Within AM05, Sc4AsTeSeS (Imma) (ordered Imma structure with 50% unlike-atom pairs) (remark: doubtful: it includes the strain energy of another functional's geometry) is found to have a total energy with respect to the P2/m-ordered phase of 1.043 meV atom⁻¹.
Ba2SrCaS4 (Imma) was studied in mBEEF (remark: doubtful: it includes the strain energy of another functional's geometry), where its total energy with respect to the P2/m-ordered phase equals -0.027 meV atom⁻¹.
LiNaBi2Te4 (Cmmm) was studied in SevenNet-l3i5 (machine-learned potential), where its total energy with respect to the P2/m-ordered phase equals 85.84 meV atom⁻¹.
Nb2V2Pt (Pm) (ordered Pm structure with 55% unlike-atom pairs) was studied in revTPSS (remark: doubtful: it includes the strain energy of another functional's geometry), where its total energy with respect to the P2/m-ordered phase equals 6.879 meV atom⁻¹.
CoPtSe4 (C2/m) was studied in SOGGA11 (remark: doubtful: it includes the strain energy of another functional's geometry), where its total energy with respect to the P2/m-ordered phase equals 0.503 meV atom⁻¹.
SrMgNiPdSi2 (Cm) was studied in MS-PBEl (remark: doubtful: it includes the strain energy of another functional's geometry), where its total energy with respect to the P2/m-ordered phase equals 12.25 meV atom⁻¹.
Within DFT (LDA), ZrSnPt2Se8 (C2/m) (remark: doubtful: it includes the strain energy of another functional's geometry) is found to have a total energy with respect to the P2/m-ordered phase of -8.257 meV atom⁻¹.
NbZrW2C4 (P-1) was studied in hybrid DFT (HSE06) (remark: doubtful: it includes the strain energy of another functional's geometry), where its total energy with respect to the P2/m-ordered phase equals 25.96 meV atom⁻¹.
Within DFT (r2SCAN), PbCdSn2Se4 (Cmmm) is found to have a total energy with respect to the P2/m-ordered phase of -14.92 meV atom⁻¹.
Mg3Y2Lu2Co2 (C2/m) (ordered C2/m structure with 75% unlike-atom pairs) was studied in HISS (remark: doubtful: it includes the strain energy of another functional's geometry), where its total energy with respect to the P2/m-ordered phase equals -5.502 meV atom⁻¹.
Y4SiGeTe2 (Cmmm) was studied in PET-OMAD-S (machine-learned potential), where its total energy with respect to the P2/m-ordered phase equals 84.97 meV atom⁻¹.
SrCaPb2Te4 (Imma) (ordered Imma structure with 62% unlike-atom pairs) was studied in hybrid DFT (HSE06), where its total energy with respect to the P2/m-ordered phase equals -9.720 meV atom⁻¹.
Within hybrid DFT (HSE06), La4GePTe2 (Imma) (Imma order with 62% unlike pairs) (remark: doubtful: it includes the strain energy of another functional's geometry) is found to have a total energy with respect to the P2/m-ordered phase of 37.69 meV atom⁻¹.
Within r2SCAN-L, SrCd2YTe4 (Imma) (Imma order with 62% unlike pairs) (remark: doubtful: it includes the strain energy of another functional's geometry) is found to have a total energy with respect to the P2/m-ordered phase of 0.916 meV atom⁻¹.
Cs2CdPbO4 (P-1) was studied in B3PW91 (remark: doubtful: it includes the strain energy of another functional's geometry), where its total energy with respect to the P2/m-ordered phase equals -4.284 meV atom⁻¹.
Within MS1, ScZr2NbC4 (P-1) (remark: doubtful: it includes the strain energy of another functional's geometry) is found to have a total energy with respect to the P2/m-ordered phase of -5.100 meV atom⁻¹.